compound & space group & functional & d_min (non-H atoms only) [Å] \\
\hline
monoclinic SnGeSi4 & #8 & GGA-PBEsol & 2.349 \\